DFT results

[GGA-PBE] K5RbS6 (Amm2): longest center-to-vertex distance in the K coordination polyhedron = 3.356 angstrom
[GGA-PBEsol] monoclinic K2PbSnO3 (C2), +1% biaxial strain in the (001) plane: longest center-to-vertex distance in the K coordination polyhedron = 3.012 angstrom, (001) out-of-plane strain = -0.559 %
[GGA-PBEsol] KLaZr2O6 (Pmm2), at 6 GPa: longest center-to-vertex distance in the K coordination polyhedron = 3.506 angstrom, relative volume variation = -3.785 %
[r²SCAN] K2Au3 (Immm), +1.2% biaxial strain in the (001) plane: longest center-to-vertex distance in the K coordination polyhedron = 3.927 angstrom, (001) out-of-plane strain = -0.829 %
[GGA-PBEsol] orthorhombic KScTi2O6 (Pmm2), at 5 GPa: longest center-to-vertex distance in the K coordination polyhedron = 3.120 angstrom, relative volume variation = -4.136 %
[GGA-PBE] monoclinic KMnS2 (C2/c), +0.8% uniaxial strain along [100]: longest center-to-vertex distance in the K coordination polyhedron = 3.535 angstrom, mean lateral strain ε_lat = -0.220 %
[GGA-PBEsol] orthorhombic potassium stannate (Pnma), +4.5% biaxial strain in the (100) plane: longest center-to-vertex distance in the K coordination polyhedron = 3.197 angstrom, (100) out-of-plane strain = -1.422 %
[GGA-PBE] orthorhombic KScHf2O6 (Amm2), at 5 GPa: longest center-to-vertex distance in the K coordination polyhedron = 3.590 angstrom, relative volume variation = -3.389 %
[LDA] orthorhombic ordered KCl0.75Br0.25 (Pmmm), +1.2% biaxial strain in the (010) plane: longest center-to-vertex distance in the K coordination polyhedron = 3.762 angstrom, (010) out-of-plane strain = -0.990 %
[GGA-PBE] monoclinic RbKDy2S4 (C2/m), -3% biaxial strain in the (001) plane: longest center-to-vertex distance in the K coordination polyhedron = 3.247 angstrom, (001) out-of-plane strain = 1.663 %